Calculated properties

Crystal	Symmetry	Functional	Calculated direct band gap [eV]
Ge1 O4 Ti1	I$\bar{4}$	DFT (r2SCAN)	4.954